According to r2SCAN, SnSi₂ [Imm2] has an enthalpy of formation of 0.13 eV atom⁻¹.

At the PBEsol level, Cd₃SnTe₄ [P4/mmm] (remark: doubtful: it includes the strain energy of another functional's geometry) shows an enthalpy of formation of -0.26 eV atom⁻¹.

According to PBE+D3(BJ), Mg₂H₂SiO₅ [Imm2] (remark: doubtful: it includes the strain energy of another functional's geometry) has an enthalpy of formation of -2.26 eV atom⁻¹.

At the rSCAN level, ReMoO₆ [P4/nmm] (remark: doubtful: it includes the strain energy of another functional's geometry) shows an enthalpy of formation of -1.89 eV atom⁻¹.